First-principles data

Formula & Symmetry & System & Functional & Defect formation energy [eV] \\
\hline
Hf$_2$SSe$_2$Te & P3m1, trigonal & point defect $\mathrm{S_{Se}}$[0] (site 1 of 2), 24-atom cell, chemical potentials of the pure elements & PBE+D3(BJ) & -0.51 \\